Computed values

We ran optB88-vdW//r2SCAN+rVV10 on the reaction [C4H9S]* + RuCpEt(CO)2 → [C4H9S]Ru(C5H5)Et(CO)* + CO (RuCpEt(CO)2 = dicarbonyl(cyclopentadienyl)(ethyl)ruthenium) at a full inhibitor layer of butanethiol (bound by BuSH → C4H9S* + ½ H2; 5.6 per nm²) on pristine (100) surface of TiN (lateral cell area: 1.78 nm²) (remark: not checked against measurements; from a constrained structure, not a true saddle; its electronic state is in doubt; the reference layer relaxed to a lower form) and found that its transition-state energy relative to the adsorbed state is 5.45 eV.
We ran rev-vdW-DF2//r2SCAN+rVV10 on the reaction O-H* + Hf(NMe2)4 → O-Hf(NMe2)3* + HNMe2 (Hf(NMe2)4 = tetrakis(dimethylamido)hafnium) at a full inhibitor layer of butyl(dimethylamino)dimethylsilane (bound by SiMe2(nBu)(NMe2) + H* → SiC6H15* + C2H7N; 2.5 per nm²) on a-HfO₂ with a surface OH coverage of 6.7 per nm² (lateral cell area: 1.19 nm²) (remark: not checked against measurements; a surface atom is drawn up, over an unknown barrier; an unconfirmed saddle; one patch of a glass that a learned potential made) and found that its TS energy relative to separated reactants is 2.19 eV, its transition-state energy relative to the adsorbed state is 2.89 eV and its transition-state energy difference between the inhibited and uninhibited surfaces (inhibited − uninhibited, each at its best site) is 3.86 eV.
When the reaction Ru(tmm)(CO)3 → Ru(tmm)(CO)2* + CO* (Ru(tmm)(CO)3 = tricarbonyl(trimethylenemethane)ruthenium) at a full inhibitor layer of aniline (bound by aniline → C6H6N* + ½ H2; 3.9 per nm²) on clean copper (100) surface (1.01 nm² supercell, gas pressure 10 Pa) is calculated with transition-state theory on rev-vdW-DF2//r2SCAN+rVV10 (remark: not checked against measurements; a surface atom is drawn up, over an unknown barrier; from a constrained structure, not a true saddle; the product can fall back, so it assumes a further step that takes 1 s; with estimated vibrations), the log10 of the site-normalized net reaction rate in s⁻¹ at 150 °C, with competing channels neglected is -35.8, the log10 of the site-normalized net reaction rate in s⁻¹ at 250 °C, with competing channels neglected is -31.4 and the log10 of the site-normalized net reaction rate in s⁻¹ at 350 °C, with competing channels neglected is -28.4.
We ran transition-state theory on optB88-vdW//r2SCAN+rVV10 on tetrakis(dimethylamido)hafnium adsorbed on a full inhibitor layer of (dimethylamino)dimethyl(3,3,3-trifluoropropyl)silane (bound by SiMe2(C2H4CF3)(NMe2) → SiC6H13NF3* + CH3*; 1.3 per nm²), less one molecule per cell, on clean tungsten (110) surface (lateral cell area: 1.48 nm²) (remark: not checked against measurements; with estimated vibrations) and found that its molecular desorption activation energy from the local Arrhenius slope at 250 °C is 2.59 eV, its log10 of the first-order rate constant for molecular desorption in s⁻¹ at 150 °C is -7.2, its log10 of the first-order rate constant for molecular desorption in s⁻¹ at 250 °C is -1.3 and its log10 of the first-order rate constant for molecular desorption in s⁻¹ at 350 °C is 2.7.
We ran r2SCAN+rVV10 on the reaction CCTBA → C12H9Co2O6* + H* (by C-H scission; CCTBA = dicobalt hexacarbonyl tert-butylacetylene) at a full inhibitor layer of (dimethylamino)trimethylsilane (bound by SiMe3(NMe2) → SiC5H14N* + ½ H2; 1.9 per nm²), less one molecule per cell, on clean ruthenium (0001) surface (lateral cell area: 1.57 nm²) (remark: not checked against measurements; an unconfirmed saddle) and found that its TS energy relative to separated reactants is -7.50 eV, its transition-state energy relative to the adsorbed state is 0.17 eV and its transition-state energy difference between the inhibited and uninhibited surfaces (inhibited − uninhibited, each at its best site) is -0.47 eV.
When the reaction N-H* + Ru(EtCp)2 → N-Ru(EtCp)* + EtCpH (Ru(EtCp)2 = bis(ethylcyclopentadienyl)ruthenium) at a full inhibitor layer of 1,2-ethanedithiol (bound by ethanedithiol + NH2* → C2H5S2* + NH3; 3.4 per nm²), less one molecule per cell, on a-Si₃N₄ surface bearing 4.3 NH₂ groups and 4.3 NH groups per nm² (lateral cell area: 1.16 nm²) is calculated with ωB97M-V//r2SCAN+rVV10 (remark: not checked against measurements; a lower path may exist; an unconfirmed saddle; its edge-sharing tetrahedra may be unusually reactive; one patch of a glass that a learned potential made; the reference layer relaxed to a lower form; the slab has a lower form), the TS energy relative to separated reactants is 2.28 eV, the transition-state energy relative to the adsorbed state is 3.25 eV and the transition-state energy difference between the inhibited and uninhibited surfaces (inhibited − uninhibited, each at its best site) is 0.30 eV.
We ran HSE06-D3(BJ)//r2SCAN+rVV10 on the reaction MoH(C5H5)2* + H2 → MoH2(C5H5)2* + H* (with that H on an atom that held the fragment, and then MoC10H12 leaves to the gas) on a-SiO₂ (4.1 OH/nm²) bearing O-MoH(C₅H₅)₂* formed by O-H* + Cp2MoH2 → O-MoH(C₅H₅)₂* + H₂ (lateral cell area: 1.45 nm²) (remark: not checked against measurements; one patch of a glass that a learned potential made; the precursor's own reaction is doubtful; the slab has a lower form) and found that its ΔE_rxn (separated reactants → adsorbed products) is -0.48 eV, its overall energy change of reaction from isolated reactants to isolated products is 0.81 eV and its energy of desorption of the volatile product is 1.29 eV.
We ran RPBE//r2SCAN+rVV10 on MoOCl4 adsorbed on pristine (110) surface of NiAl (lateral cell area: 0.92 nm²) (remark: not checked against measurements) and found that its molecular adsorption energy (negative if bound) is -1.18 eV.
We ran transition-state theory on optB88-vdW//r2SCAN+rVV10 on (dimethylamino)trimethylsilane adsorbed on θ-TaN(0001) with 1 ML NH on the next-layer N sites (0.89 nm² supercell, gas pressure 10 Pa) (remark: not checked against measurements; a structure isn't fully relaxed; its electronic state is in doubt) and found that its log10 θeq of the intact molecule at 250 °C, neglecting reactions is -6.7.
When the initial uptake of tricarbonyl(trimethylenemethane)ruthenium with no inhibitor on (2×1)-reconstructed Ge(100) with each dimer atom capped by a single H compared with amorphous SiO₂ bearing 4.1 OH/nm² (gas-phase precursor at a pressure of 10 Pa) is calculated with transition-state theory on r2SCAN+rVV10 (no better than guessing on published processes) (remark: this method missed its lab check on sticking probabilities; first steps on ideal surfaces, not a film's selectivity; one patch of a glass that a learned potential made; the limits are for a further step that takes 1 s or no time; the reference surface relaxed to a lower form; the slab has a lower form; this approach missed its lab check on selectivity), the lower bound for the base-10 logarithm of the ratio of uptake rates on H-passivated Ge versus SiO₂ at 250 °C is -6.7, the lower bound for the base-10 logarithm of the ratio of uptake rates on H-passivated Ge versus SiO₂ at 350 °C is -5.2, the upper bound on log₁₀[r_uptake(H-terminated Ge)/r_uptake(SiO₂)] at T = 250 °C is -5.2 and the upper bound on log₁₀[r_uptake(H-terminated Ge)/r_uptake(SiO₂)] at T = 350 °C is -1.9.
When the reaction Ru(EtCp)2 → C14H17Ru* + H* (by C-H scission, on the surface's metal atoms; Ru(EtCp)2 = bis(ethylcyclopentadienyl)ruthenium) at a full inhibitor layer of aniline (bound by aniline → C6H6N* + ½ H2; 3.9 per nm²), less one molecule per cell, on molybdenum (110) surface with an ordered (2×1) oxygen adlayer in three-fold hollows at half-monolayer coverage (1.82 nm² supercell, gas pressure 10 Pa) is calculated with transition-state theory on r2SCAN+rVV10 (remark: not checked against measurements; with estimated vibrations), the Arrhenius activation energy at 250 °C, relative to the adsorbed state is 1.38 eV, the lg(A/s⁻¹) for the forward reaction of the adsorbed reactant, T = 250 °C is 13.5, the log10 k_fwd (k_fwd in s⁻¹, adsorbed reactant) at 250 °C is 0.2, the log10(k_−1/s⁻¹) for the reverse step at 250 °C is 5.6 and the log10 of the probability of reaction per gas-surface collision at 250 °C is -11.3.